Calculated properties

Calculations on an isolated Cu adatom at an Ti-alloyed A-type step edge on Cu(111) (Ti in alternate edge sites) with transition-state theory on r2SCAN+rVV10 with PBEsol's prefactor (remark: this method missed its lab check on barriers; the added element's arrangement is assumed; the prefactor is assumed, and may be tenfold off) yield a k_ex,down per path (T = 25 °C) of 1.2e+09 s⁻¹, a k_ex,down per path (T = 100 °C) of 5.2e+09 s⁻¹, a k_ex,down per path (T = 250 °C) of 2.9e+10 s⁻¹ and a k_ex,down per path (T = 400 °C) of 7.4e+10 s⁻¹.